{"compound": "(100)-oriented monoclinic Au₆In₂Sn surface", "space_group": "#12", "system": "d_slab = 8.7 Å", "method": "HISS", "work function [eV]": 4.50}
{"compound": "(001)-oriented monoclinic La₅Ir₂ surface", "space_group": "#15", "system": "d_slab = 10.9 Å", "method": "r2SCAN meta-GGA", "mean distance to the nearest neighbour [Å]": 2.799, "distance between the film's outermost nuclei [Å]": 9.550, "shortest distance between two atoms [Å]": 2.640}
{"compound": "trigonal Sr₃VSi₂O₈", "space_group": "#164", "method": "GGA-PBEsol", "calculated widest gap near the Fermi level [eV]": 1.069, "calculated gap between filled and empty levels [eV]": 1.069}
{"compound": "monoclinic In₃Ga₂P₂Sb₃", "space_group": "#8", "system": "neutral gallium vacancy (V_Ga) (next to 4 Sb), pure-element reservoirs, 30-atom supercell", "method": "r2SCAN meta-GGA", "remark": "doubtful", "formation energy [eV]": 2.07}
{"compound": "(101̄0)-oriented rhombohedral magnesium cyanamide surface", "space_group": "#166", "system": "d_slab = 7.5 Å", "method": "GGA-PBEsol", "calculated band gap [eV]": 0.00}
{"compound": "monoclinic ScIn₂AlO₆", "space_group": "#12", "system": "nitrogen-for-oxygen substitution (N_O) (3-fold site), 1/24 substitution", "method": "GGA-PBEsol", "net spin moment of the cell [μB]": 1, "largest spin moment on one atom [μB]": 0.657}
{"compound": "(101̄0)-oriented trigonal Pb₃Sn₃S₂Se₄ surface", "space_group": "#164", "system": "d_slab = 3.6 Å", "method": "DFT-LDA", "ionization potential [eV]": 4.85}
{"compound": "hexagonal CrRh₂", "space_group": "#194", "method": "DFT-LDA", "remark": "doubtful: it includes the strain energy of another functional's geometry", "formation energy [eV/atom]": -0.10}